DFT results

[r²SCAN+rVV10] Ta2Y10Cs2O21 (P2_1/m): formation energy = -3.6 eV per atom
[r2SCAN] GaMn5N2 (Cmmm): formation energy = -0.4 eV per atom
[r²SCAN+rVV10] MoTaSn2Be4Ag8Te16 (P1): formation energy = -0.1 eV per atom
[r2SCAN] Sn8Zn8Mg8Ge8AsN31 (P1): formation energy = -0.4 eV per atom
[r2SCAN] Sc2Ti2O7 (Fd-3m): formation energy = -3.5 eV per atom
[r²SCAN+rVV10] In5Rh4Li (Cmmm): formation energy = -0.5 eV per atom
[PBEsol] Re5WNb2N12 (Amm2): formation energy = -0.4 eV per atom
[r²SCAN+rVV10] Cu5Te4 (R-3m): formation energy = 0.0 eV per atom
[r2SCAN] Ir3Ag2Te9 (Cmcm): formation energy = -0.1 eV per atom
[r²SCAN+rVV10] Sn7CsSe12S2 (P-3): formation energy = -0.5 eV per atom
[r2SCAN] PrErO3 (Pnma): formation energy = -3.8 eV per atom
[r2SCAN] FeSi16C15 (P3m1): formation energy = -0.1 eV per atom
[r2SCAN] Pt6B (C2/c): formation energy = -0.1 eV per atom
[r²SCAN+rVV10] C2N2Se (Cmce): formation energy = 0.7 eV per atom
[r2SCAN] Pd8NaSe4Br8 (P-4m2): formation energy = -0.5 eV per atom
[r2SCAN] Ni32Zr8Si16C (C2/m), spin-paired calculation: formation energy = -0.6 eV per atom
[r2SCAN] Ba5SrPb2Ti3SnO18 (Cm): formation energy = -2.7 eV per atom
[r²SCAN+rVV10] Sn3Co2Te3 (P2_1/c): formation energy = -0.2 eV per atom
[r2SCAN] ErCs3As2 (Ibam): formation energy = -0.9 eV per atom
[r2SCAN] VTi3C3N (R3m): formation energy = -1.1 eV per atom
[r2SCAN] WMgCa5O6F6 (P1): formation energy = -3.5 eV per atom
[HSE06] ZnCuAgSiTe4 (Pc): formation energy = -0.3 eV per atom
[r2SCAN] CeBN2 (R-3c): formation energy = -1.5 eV per atom
[r2SCAN] Mg2Li2O3 (R-3m): formation energy = -2.5 eV per atom
[r²SCAN+U] W8Nb8GaInCs6O48 (P1): formation energy = -2.6 eV per atom
[r²SCAN+rVV10] Nb6NaGe6Sb6 (Amm2): formation energy = -0.4 eV per atom
[r2SCAN] AlRh4Fe5 (Amm2): formation energy = -0.4 eV per atom
[r2SCAN] Sc2La2Sr2O7S (Cmmm): formation energy = -3.5 eV per atom
[HSE06] Zn4PSeSCl (Pmmn): formation energy = -0.8 eV per atom
[r2SCAN] Nb4AgLa11O28 (P1): formation energy = -3.3 eV per atom
[r²SCAN+U] W4Bi11LaTe4O42 (P1): formation energy = -1.7 eV per atom
[r2SCAN] Zr2Li6O7 (C2/c): formation energy = -2.8 eV per atom